| Compound | Space group | System | Theory | Remark | Result |
|---|---|---|---|---|---|
| Ga4AlN2P3 | R3m | (11-20) surface, 5.4 Å film | SCAN+rVV10 | doubtful: it includes the strain energy of another functional's geometry | surface energy 0.91 J/m2 |
| MgPb2SSe2 | P3m1 | (11-20) surface, 4.1 Å film | HSE06 | - | ionization energy 5.65 eV |
| Eu2O2S | P-3m1, No. 164 | (10-11) slab, 5.9 Å film | r2SCAN | - | calculated band gap 0.00 eV |
| EuAu2Ge2 | I4/mmm, No. 139 | (100) slab, 8.8 Å film | HISS | - | spin polarisation near the Fermi level 0.09 %; largest spin moment on one atom 6.997 μB |
| Ga2Al6N5P3 | Cm, No. 8 | Sn_P center (site 1 of 3), 1 in 9 | r2SCAN | - | lattice constant a 5.821 Å; lattice constant b 3.361 Å; lattice constant c 23.09 Å; mean distance from the doped site to its 4 nearest neighbours 2.474 Å; change in volume per atom 1.242 % |
| TiPt3Se8 | P-3m1 | neutral Ti-on-Pt antisite (site 2 of 2), 36-atom cell | rVV10 | - | density of states within about 0.4 eV of the Fermi level 0.432 states/eV per atom |
| TiNbGaAl | Pmmm, No. 47 | Pb_Ga center, 1 in 8 | HSE06 | - | density of states within about 0.4 eV of the Fermi level 0.414 states/eV per atom |
| Mg2Zn2Se3Te | Cm, No. 8 | (010) slab, 8.3 Å film | MS1 | - | calculated smallest direct gap 2.766 eV |
| Sc3ZrO | Pm-3m, No. 221 | neutral v_Sc center, 40-atom cell | vdW-DF3-opt2 | - | density of states within about 0.4 eV of the Fermi level 1.307 states/eV per atom |
| WMo4S5Se5 | Cm | sheet, 2 layers | r²SCAN+D3(BJ) | - | mean distance to the nearest neighbour 2.439 Å; height between the outermost atoms 9.818 Å; mean spacing of the layers 6.402 Å |
| CaMgGa2Al | I-4m2, No. 119 | (100) slab, 10.6 Å film | PBEsol | - | density of states within about 0.2 eV of the Fermi level 0.420 states/eV per atom |
| Sc4C2Bi | R-3m, No. 166 | W_Sc center (site 2 of 2), 25% W | HSE06 | - | density of states within about 0.4 eV of the Fermi level 0.407 states/eV per atom |
| WCr | - | (001) thin film, about 12 Å thick, with Mo for the outermost W | r2SCAN | - | work function 3.99 eV |
| Ti2Rh3Cu | - | (10-10) thin film, about 7 Å thick ({211} on the underlying cubic axes) | HSEsol | - | density of states within about 0.2 eV of the Fermi level 0.559 states/eV per atom |
| RhPtSi | F-43m, No. 216 | Ir_Pt center, 1 in 8 | HISS | - | density of states within about 0.4 eV of the Fermi level 0.261 states/eV per atom |
| ZrPtPd4 | F-43m, No. 216 | - | HSE06 | - | formation energy -0.53 eV/atom |
| Ir4Co5 | - | (110) thin film, about 11 Å thick ({100} on the underlying cubic axes) | PBEsol | - | density of states within about 0.2 eV of the Fermi level 1.555 states/eV per atom; spin polarisation near the Fermi level -23.58 %; largest spin moment on one atom 1.507 μB |
| Be3ZnSe4 | P-43m, No. 215 | Bi_Se center, 1 in 32 | r²SCAN+D3(BJ) | - | calculated widest gap near the Fermi level 1.571 eV; calculated gap between filled and empty levels 0.555 eV |
| InGa7P2As6 | Cm | Sb substituting for As (site 3 of 6), 1 in 12 | HSE06 | - | lattice constant a 4.023 Å; lattice constant b 6.976 Å; lattice constant c 13.87 Å; mean distance from the doped site to its 4 nearest neighbours 2.596 Å; change in volume per atom 1.529 % |
| Cs3Rb2AuBi2 | R-3m | - | PBEsol | - | bulk modulus 14 GPa |
| Ba2Ir3O9 | I23, No. 197 | - | r²SCAN+SOC | - | density of states within about 0.4 eV of the Fermi level 0.473 states/eV per atom |
| Rh4Cu3NiAl4 | Amm2, No. 38 | - | SevenNet-l3i5 (machine-learned potential) | - | shear modulus (Hill average) 19.74 GPa; Young's modulus (Hill average) 54.68 GPa; highest zone-centre vibration of the computed cell 412.9 cm⁻¹; Poisson's ratio (Hill average) 0.385; longitudinal speed of sound in a polycrystal 3.968 km/s; transverse speed of sound in a polycrystal 1.717 km/s |
| KMnSb | P4/nmm, No. 129 | (100) slab, 4.5 Å film | PBEsol | not the ground state | net magnetic moment 1.30 μB/atom |
| Mg3AgIn12 | P4/mmm, No. 123 | neutral Ag_Mg center (site 2 of 2), 32-atom cell, from the pure elements | LDA | doubtful: it includes the strain energy of another functional's geometry | formation energy 0.76 eV |
| Y2HfPt3Si4 | P-4m2, No. 115 | Ni_Pt center (8-fold site), 1 in 9 | r2SCAN | - | density of states within about 0.4 eV of the Fermi level 0.331 states/eV per atom |
| Cd3Hg2S4Se | I-4m2, No. 119 | - | Stillinger-Weber (force field) | - | shear modulus (Hill average) 31.97 GPa; Young's modulus (Hill average) 81.53 GPa; elastic constant C11 106.2 GPa; elastic constant C12 31.28 GPa; elastic constant C13 43.27 GPa; elastic constant C33 95.73 GPa |
| Cs4MgAs2 | R-3m, No. 166 | - | HSE06 | - | calculated band gap 0.99 eV |
| TaNb7 | I4/mmm, No. 139 | - | MACE-MPA-0 (machine-learned potential) | - | formation energy 0.00 eV/atom |
| Be3ZnO4 | I-42m, No. 121 | (100) slab, 10.0 Å film | MS0 | - | ionization energy 6.87 eV |
| Co5Ni | P-62m, No. 189 | (10-10) slab, 11.1 Å film | r²SCAN+rVV10 | - | work function 4.48 eV |
| chalcopyrite ZnGeP2 | - | Ir_Zn center, 1 in 8 | r2SCAN | doubtful | substitution energy 0.97 eV |
| ZnVO3 | Pnma, No. 62 | (001) slab, 10.1 Å film | AM05 | - | net magnetic moment 0.20 μB/atom |